| formula | symmetry | functional | minimum Li–I interatomic distance [Å] | minimum Dy–I interatomic distance [Å] | minimum Fr–I interatomic distance [Å] |
|---|---|---|---|---|---|
| Fr2LiDyI6 | Fm-3m | r²SCAN+rVV10 | 2.95 | 3.00 | 4.20 |